Calculations on CoCu (space group P4/mmm) with phonons alone in PBEsol, with the spins held in order, at 300 K yield an electron-phonon resistivity ρ_e-ph at T = 300 K of 3.18 μΩ-cm and an electronic mean free path ℓ (300 K, phonon scattering only) of 41.0 nm.
Calculations on Fe2CoAl (space group F-43m) with phonons alone in PBEsol, with the spins held in order, at 300 K yield an electron-phonon resistivity ρ_e-ph at T = 300 K of 12.35 μΩ-cm and an electronic mean free path ℓ (300 K, phonon scattering only) of 14.8 nm.